- zinc-blende GaSb (#216), interstitial As atom (As(i)): DD-RSH-CAM r_min(As–Ga), charge state q = +1 2.34 Å, r_min(As–Ga), charge state q = 0 2.38 Å, r_min(As–Ga), charge state q = -1 2.33 Å